Simulation summary

compound & symmetry & case & theory & remark & result \\
\hline
MnGeO$_{4}$ & Pmma, #51 & start: r²SCAN & spin-polarised G0W0 from r²SCAN & - & E(lowest empty d) − E$_{CBM}$ (G0W0, r2SCAN starting point) 0.00 eV \\
CuCoCr$_{2}$Te$_{6}$ (copper cobalt chromium telluride) & P3m1, #156 & - & r²SCAN+rVV10 & - & cell volume per atom 24.4 Å³/atom \\
ScTi2C2N & P3m1 & - & r2SCAN meta-GGA & - & density ρ 4.68 g/cm3; atomization energy per atom 6.84 eV atom⁻¹; DOS at the Fermi level 0.118 per eV per atom \\
rutile TeO$_{2}$ & - & - & r2SCAN meta-GGA & - & net magnetic moment μ 0.00 Bohr magnetons per atom \\
MgTi$_{3}$Mn$_{2}$Pd$_{2}$ intermetallic & P4/mmm, #123 & - & r²SCAN+rVV10 & - & cell volume per atom 14.1 Å³/atom \\
P$_{2}$Se$_{3}$ & P2$_{1}$/c, #14 & - & r²SCAN+rVV10 & - & incompressibility 19 GPa \\
MgZrS3 & R-3 & - & r2SCAN meta-GGA & - & incompressibility 78 GPa \\
HoCdMnScO$_{6}$ & Pc, #7 & - & r²SCAN+U & 4f moments left out & site magnetic moment (max.) 2.60 Bohr magnetons; J$_{s}$ 0.00 T; energy of the lowest non-ferromagnetic order relative to the ferromagnetic state -3 meV per magnetic atom \\
PdGe (palladium germanide) & P2$_{1}$3, #198 & - & r2SCAN meta-GGA & - & net magnetic moment μ 0.00 Bohr magnetons per atom \\
FeTe (iron telluride) & P6$_{3}$/mmc, #194 & - & r²SCAN with spin-orbit coupling in second variation & - & orbital moment m$_{L}$ of the most magnetic atom calculated with r²SCAN 0.109 Bohr magnetons \\
NaLi$_{5}$S$_{3}$ (sodium lithium sulfide) & Imm2, #44 & - & HSE06 hybrid DFT & - & computed E$_{g}$ 4.43 eV \\
BiRuSiO$_{5}$ & C2/c, #15 & - & r2SCAN meta-GGA & not an altermagnet, but too close in energy to one to be ranked & spin polarisation of the current along its most favourable direction 0.00 %; maximum altermagnetic spin splitting 0.00 eV; mean altermagnetic band splitting 0.000 eV \\
In$_{4}$WO$_{5}$ (indium tungsten oxide) & P2$_{1}$/c, #14 & - & r2SCAN meta-GGA & the magnetic order is undecided & net magnetic moment μ 0.03 Bohr magnetons per atom \\
Sr$_{3}$La$_{2}$As$_{4}$ (strontium lanthanum arsenide) & R$\bar{3}$m, #166 & - & r2SCAN meta-GGA & - & formation energy -1.45 eV atom⁻¹ \\
TaSn intermetallic & P$\bar{3}$m1, #164 & - & r2SCAN meta-GGA & - & density ρ 9.36 g/cm3; energy relative to the most stable decomposition products 90 meV/atom; atomization energy per atom 5.57 eV atom⁻¹; DOS at the Fermi level 0.62 per eV per atom \\
NaCaNi$_{2}$N$_{2}$ (sodium calcium nickel nitride) & P4$_{2}$/nnm, #134 & - & r2SCAN meta-GGA & - & G 51 GPa; Young's modulus E 130 GPa \\